DFT results

[r2SCAN meta-GGA] monoclinic HfZrTi2Ge2Si6 [C2]: V/N = 15.6 Å³/atom
[r2SCAN meta-GGA] hexagonal HfZr [P-6m2]: V/N = 22.9 Å³/atom